DFT results

Ta2TiCr3P3 (Amm2) was studied in r2SCAN, where its average nearest-neighbor distance around Ti (CN = 11) equals 2.665 Å. Within r2SCAN, ordered Hf0.25Ti0.75RhSi (Pm) is found to have an average nearest-neighbor distance around Ti (CN = 11) of 2.814 Å and an average nearest-neighbor distance around Hf (CN = 11) of 2.844 Å.